Simulation summary

Within rev-vdW-DF2 on r2SCAN+rVV10 geometries, one Ar atom in densified amorphous SiO2 (at one cell's lowest site, centred 2.43 Å from the nearest atom of the undisturbed glass, closest contact Ar to O 2.75 Å) (remark: not checked against measurements; the glass is a bond-switching model) is found to have an incorporation energy relative to the isolated gas species (negative if bound) of 0.38 eV.
Within r2SCAN+rVV10, the reaction HfCl4 → HfCl3* + Cl* at a full inhibitor layer of 1,3-dimethylimidazol-2-ylidene (bound by IMe → C5H7N2* + ½ H2; 3.8 per nm²) on pristine Ru(0001) (1.57 nm² cell) (remark: not checked against measurements; an unconfirmed saddle) is found to have a transition-state energy relative to the separated reactants of 1.24 eV, an activation energy from the adsorbed state of 1.75 eV and a ΔETS, inhibited minus uninhibited surface, each at its best site of 4.06 eV.
Within HSE06+rVV10 on r2SCAN+rVV10 geometries, one Li atom on defect-free freestanding single-layer InSe (remark: not checked against measurements) is found to have an energy barrier for passing through the monolayer from the landing site of 1.10 eV.
the aqueous conversion of [Ti(C6H5O)(OH)3(H2O)] (distorted trigonal bipyramidal, singlet, ligand bound by 1 phenolic O) to [Ti(C6H6O)(OH)4] (trigonal bipyramidal, singlet, ligand bound by 1 phenolic OH) (balanced by liquid water; ligand, in any protonation state: phenolate) was studied in LC-ωPBE-D3(BJ)/SMD//B3LYP-D4 with no outer waters (remark: not checked against measurements), where its ΔG° at 25 °C equals 14.2 kJ/mol.
*HCOOH → *HCOO + *H on CH₂CHCH₂*-precovered Mo(110), 2.7 CH₂CHCH₂* nm⁻² (1.12 nm² cell) was studied in RPBE//rev-vdW-DF2 (remark: the barrier may be too high, as the path starts above the reactants' lowest state; any barrier to entering the layer is left out), where its transition-state level on the energy profile, with the gas-phase reactant as zero equals 0.06 eV.
Within ωB97M-V//ωB97X-D3(BJ), the gas-phase dissociation SnF4(OMe2)⁺ (in loosely held pieces) → SnF3(OMe2) + F⁺ (remark: not checked against measurements) is found to have a dissociation energy D_0 of 11.78 eV.
Within HSE06 + Boltzmann transport with a constant relaxation time, HfBe₂ (P6/mmm, no. 191) (r2SCAN structure) (remark: the same calculation in r2SCAN missed its lab check on Hall coefficients for a constant mean free path; the lattice has imaginary phonons at 295 K in one or more functionals) is found to have an ordinary low-field Hall coefficient RH for B ∥ a at 295 K (negative for electrons) of 0.876 ×10⁻¹⁰ m³/C, a low-field ordinary Hall coeff. (295 K, B ∥ c, n-type negative) of 3.43 ×10⁻¹⁰ m³/C and a directional mean of the ordinary Hall coefficient for ωcτ ≪ 1 at 295 K (RH < 0 for electrons) of 1.73 ×10⁻¹⁰ m³/C.
A surface In atom (bonded to 4 O, and to Cl of the adsorbate; 1.2 Å below the adsorbate-free surface's top heavy atom) beside intact adsorbed ZrCl4 on bare, unpassivated amorphous InGaZnO₄ (coverage 0.86 per nm²) was studied in r2SCAN on r2SCAN+rVV10 geometries (remark: one small patch, and a learned potential made the glass), where its ground-state QTAIM charge of In equals 1.84 e and its Bader charge of In with the core hole (hole charge included) equals 2.27 e.
the gas-phase reaction HfF4 + H2S → HfF3(SH) + HF was studied in CCSD(T)//PBE0-D3(BJ) (remark: not checked against measurements; the saddle lies below the separated products; the barrier from the reactants' complex may be much higher), where its single-step enthalpy barrier at 298 K from separated reactants equals 58.1 kJ/mol.
An O atom (bonded to 3 In and 1 Ga; 3.32 Å from the defect) at an O vacancy (charge 0; the missing O was bonded to 2 In and 1 Ga; nearest metals In at 1.8 Å, In at 2.3 Å, Ga at 2.6 Å, Ga at 3.0 Å and Ga at 3.3 Å) in amorphous indium gallium zinc oxide with an atomic ratio of In:Ga:Zn = 3:2:1 was studied in DFT (r2SCAN) (remark: such values missed their lab check; a learned potential made the glass; it may ionize in a larger cell), where its electric quadrupole coupling constant C_Q of the O-17 nucleus equals -3.41 MHz and its asymmetry parameter η of the electric field gradient tensor equals 0.35.
Within LDA on r2SCAN+rVV10 geometries, an M-phase (P21/c) HfO₂ (001) film with 6 layers of metal ions and vacuum on both sides (2×1 cell, bare, doped with 1 Si for Hf per 53 Å² cell, dopants in the outermost cation layer) (remark: the same calculation in r2SCAN+rVV10 missed its lab check; includes a lasting rearrangement of the host) is found to have a segregation energy, E(Si at this site) − E(Si at slab center) of -2.025 eV per Si.
Within harmonic transition-state theory on r2SCAN+rVV10//rev-vdW-DF2, the elementary step CH₂NC* → CHNC* + H* on the Si-terminated (011) surface of IrSi (axes b < a < c) (remark: the same calculation in rev-vdW-DF2 missed its lab check on barriers) is found to have a log₁₀ of the forward rate constant kf (s⁻¹) at 200 °C of 3.9, a log₁₀ of the forward rate constant kf (s⁻¹) at 300 °C of 5.5, a log₁₀ of the forward rate constant kf (s⁻¹) at 400 °C of 6.6 and a log10 of the reverse rate constant in s⁻¹ at 300 °C, per site at unit coverages of 8.6.
Within DFT (LDA), rutile TiO2 with 2 Er for Ti and 1 O vacancy in 12 formula units (lowest arrangement found, stress-free, space group P1, the ideal rutile cell's axes a ≤ b) (remark: the same calculation in PBEsol on the r2SCAN+rVV10 structure missed its lab check; the rutile cell can't hold a distortion that may lower it) is found to have an ε∞ along a of 6.00, an ε∞ along b of 6.06 and an optical dielectric constant along the c axis of 6.70.
Within transition-state theory on rev-vdW-DF2//r2SCAN+rVV10, trichloro(cyclopentadienyl)hafnium adsorbed on a full inhibitor layer of acetylacetone (enol) (bound by Hacac → C5H7O2* + ½ H2; 2.7 per nm²) on pristine Cu(111) (1.48 nm² cell, gas at 10 Pa) (remark: not checked against measurements; it binds more strongly between the inhibitors; rates may be too high at low temperature; the inhibitors move aside, over an unknown barrier; with estimated vibrations) is found to have a log10 of the equilibrium fractional coverage by the intact molecule at 250 °C, ignoring reactions of -9.2.
Within scalar-relativistic ωB97M-V, an isolated neutral Si–Zr atom pair (lowest electronic state found, head-on collision, by centre-of-mass energy) (remark: not checked against measurements) is found to have a r_min at 1 eV of 1.790 angstrom, a r_min at 3 eV of 1.701 angstrom, a r_min at 10 eV of 1.520 angstrom, a r_min at 30 eV of 1.295 angstrom, a r_min at 100 eV of 1.022 angstrom and a r_min at 300 eV of 0.755 angstrom.
the transition state of the gas-phase protolysis Ir(acac)(CO)2 + HCl → IrCl(CO)2 + Hacac (singlet path; Hacac: acetylacetone (enol), acac: acetylacetonate) was studied in ωB97X-D3(BJ), where its Ir···O separation in the bond undergoing cleavage equals 2.08 angstrom, its Mayer bond order (MBO) of the Ir–O bond being broken equals 0.59, its H···Cl separation in the bond undergoing cleavage equals 1.58 angstrom, its Mayer bond order (MBO) of the H–Cl bond being broken equals 0.50, its Ir···Cl separation in the nascent bond equals 2.72 angstrom and its Mayer bond order of the developing iridium–chlorine bond equals 0.34.
an O monovacancy near the interface of ZnO(112̄0) capped with amorphous Al₂O₃ (2.3 Å into the ZnO from interface 1, total charge +1, reaction: H in the O vacancy → the vacancy + H on a nearby anion) was studied in DFT (r2SCAN) (remark: one path at one site in one model; not checked against measurements), where its Ea (forward) equals 1.51 eV.
one sodium atom on an unsupported hexagonal BN monolayer with a 21.8° tilt boundary of five- and seven-membered rings, with B-B bonds was studied in RPBE on r2SCAN+rVV10 geometries (remark: not checked against measurements), where its crossing barrier from the upper face to the lower face, with the landed adatom as initial state equals 5.80 eV and its out-of-plane diffusion barrier across the sheet from the bottom side, from the landing site equals 5.63 eV.
The complex formed by the O self-interstitial and Ga-site Si (Oᵢ–Si_Ga) in monoclinic gallium oxide (charge +1, on the Ga site with 4 O at 1.84 to 1.87 Å and the O site with 3 Ga at 1.84 to 1.94 Å, atom: O with 1 O at 1.44 Å and 1 Si at 1.65 Å, part of the defect) was studied in r2SCAN ΔSCF (remark: such values missed their lab check), where its O 1s XPS chemical shift vs. the mean of all oxygen sites in the defect-free crystal equals 2.51 eV, its O 1s initial-state CLS vs. site-averaged O in the defect-free host equals 2.03 eV and its core-hole screening component of the O 1s XPS chemical shift with respect to the mean over oxygen sites in the defect-free crystal equals 0.48 eV.
wurtzite GaN with Mg on 8.33% of the cation sites and Ge on 8.33% of the cation sites (stress-free, one quasi-random Ga40Mg4Ge4N48 cell) was studied in r2SCAN+rVV10 (remark: not checked against measurements), where its kt² equals 1.9 %.
Within HISS + transition-state theory with r2SCAN prefactors, hydrogen interstitial (H_i) in a-In-Ga-Zn-O with In:Ga:Zn = 2:3:1 (mean over sites) (remark: a learned potential made the glass; not checked against measurements; only 13 of 32 sites gave a value; in r2SCAN it would probably ionise first at some sites; a larger cell would probably lower r2SCAN's barrier at some sites) is found to have a log10 of the hop rate (s⁻¹) for the lowest-barrier jump of metal-bound H to form a hydroxyl, charge state -1, 100 °C of -3.4, a log10 of the hop rate (s⁻¹) for the lowest-barrier jump of metal-bound H to form a hydroxyl, charge state -1, 250 °C of 1.4 and a log10 of the hop rate (s⁻¹) for the lowest-barrier jump of metal-bound H to form a hydroxyl, charge state -1, 400 °C of 4.0.
Within HISS, one added water molecule (whole or as two hydroxyls) in amorphous In-Ga oxide (In:Ga = 1:5) (at a site beside a void where it rests at charge 0 as two hydroxyls, with O bonded to Ga at 1.92 Å, Ga at 2.02 Å, and O bonded to In at 2.18 Å, In at 2.21 Å, Fermi level at the conduction band minimum, against water vapour) (remark: a learned potential made the glass; not checked against measurements, and a related check on crystals missed; without dispersion; one site in one model) is found to have a ΔEf (charge 0) of -1.30 eV.
the aqueous cleavage of the Ge-N bond of Ge(OH)3-NHGeH3 (a cluster model of germanium oxynitride) by HCl (3 further explicit waters, etchant at 1 mol/L, its parts already together, associative path) was studied in ωB97M-V/SMD//B3LYP-D4 (remark: this method missed its lab check), where its electronic part (gas phase) of the Gibbs activation barrier at 25 °C equals 50.2 kJ/mol, its implicit solvation contribution to the free energy barrier at 25 °C equals -4.2 kJ/mol, its zero-point component ΔE_ZPE of the Gibbs activation energy at 25 °C equals -6.9 kJ/mol, its thermal enthalpy part of the Gibbs energy barrier at 25 °C equals -0.4 kJ/mol and its entropic barrier −TΔS‡ at 25 °C equals 0.3 kJ/mol.
the Si-doped Σ3 (112)[11̄0] symmetric tilt grain boundary of fcc Rh (substituting for Rh, 5.65 solute atoms per nm²) was studied in PBEsol + Landauer transport (remark: the same calculation in r2SCAN missed its lab check on pure metals' clean boundaries; the solute changed the boundary's structure; may not be converged), where its excess specific resistance relative to the clean boundary equals 0.197 fΩ m², its resistance–area product (RA) equals 0.582 fΩ m², its electron reflection coefficient R (mean) equals 57.2 % and its G/A (Landauer) equals 0.9827 ×10¹⁵ S/m².